Si dangling bond (backed by three O) with added S near the interface of SiO2 on Si0.75Ge0.25(001) strained to Si, in the amorphous SiO2, 3.6 Å away from interface 2 by HSE (remark: one site in one model; shallow levels aren't counted; a lower structure may be missing) => stable charge state at the VBM of Si0.75Ge0.25 0.00 e, lowest-energy charge state with the Fermi level at the Si0.75Ge0.25 CBM -1 e
Cu on Si's site near the interface of pseudomorphic Si0.75Ge0.25 on Si(001), 2.0 Å into Si from interface 1, 4-fold Si-coordinated site by TASK (remark: one site in one model; shallow levels aren't counted) => stable charge state at the VBM of Si0.75Ge0.25 0.00 e, lowest-energy charge state with the Fermi level at the Si0.75Ge0.25 CBM -2 e
Ti_Si substitutional defect near the interface of HfO2/SiO2-capped Si0.75Ge0.25(001) strained to Si, 3.2 Å into the Si0.75Ge0.25 from interface 1, its upper (001) face against SiO2 by HSE (remark: one site in one model; shallow levels aren't counted) => stable charge state at the VBM of Si0.75Ge0.25 0.00 e, lowest-energy charge state with the Fermi level at the Si0.75Ge0.25 CBM -1 e